{"compound": "Li6Ba2Au", "space_group": "P-3m1, no. 164", "method": "r2SCAN+rVV10", "calculated Eg [eV]": 0.00}